{"formula": "SiTe", "sg": "Cmc21", "case": "sheet, 2 layers", "xc": "r²SCAN+D4", "cleaving energy [J m-2]": 0.3}
{"formula": "silicon(IV) selenide", "sg": "P-4m2", "case": "2D sheet, thickness of 3 layers", "xc": "SCAN+rVV10", "cleaving energy [J m-2]": 0.2}